Computed values

diffusion of the N self-interstitial along the (10-12) twin boundary in WC-type TaN | r2SCAN (remark: not checked against measurements) | segregation energy from the same defect in bulk TaN (negative if bound) -5.20 eV